{"compound": "TaW₂Mo₂C₅", "space_group": "P3m1", "method": "r2SCAN", "volume per atom [A^3/atom]": 10.6}